Simulation summary

corundum (aluminium oxide), La incorporated on the Al sublattice neighboring C incorporated on the Al sublattice, charge -2, spin 1/2, about C1 symmetry, nucleus: O with 3 Al at 1.77 to 1.83 Å, 2.43 Å from the atom with the most spin; HSE06 hybrid DFT; ¹⁷O principal hyperfine coupling constant (smallest in magnitude): -40.7 MHz; intermediate-magnitude principal value of the ¹⁷O hyperfine tensor: -40.8 MHz; principal component of A(¹⁷O) with the largest absolute value: -69.1 MHz; core spin-polarisation contribution to A_iso(¹⁷O): 6.84 MHz
SiH₄ on Si-terminated C54 TiSi₂(111) with preadsorbed CH₃ (10.3 nm⁻²), 1.36 nm² of surface per periodic cell; RPBE//rev-vdW-DF2 (remark: the same calculation in rev-vdW-DF2 missed its lab check on clean surfaces; the surface itself rearranges; the layer has a lower arrangement that the search missed; may include a further rebuilding of the surface); adsorption energy ΔE_ads (exothermic negative): 0.10 eV
C-type yttrium(III) oxide, interstitial O neighboring Ge incorporated on the Y sublattice, charge +2, spin 1/2, on the Y site with 6 O at a mean 2.28 Å, about C1 symmetry, nucleus: O with 1 O at 1.44 Å and 3 Y at 2.25 to 2.39 Å, 3.45 Å from the atom with the most spin; PBEsol on HSE06 geometries; ¹⁷O isotropic hyperfine coupling constant: -1.96 MHz; ¹⁷O anisotropic hfi parameter (A∥ − a)/2: -11.6 MHz; C_Q(¹⁷O): -17.3 MHz; local spin population from Voronoi analysis: 0.065 electrons
Sc diffusing along the (101̄1)[12̄10] STGB of hcp Ru; DFT (PBEsol) (remark: the same calculation in r2SCAN missed its lab check); energy of Sc in the substitutional position above its ground-state configuration there: 0.00 eV; energy of the Sc_Ru–V_Ru pair relative to the most stable Sc state there: 1.72 eV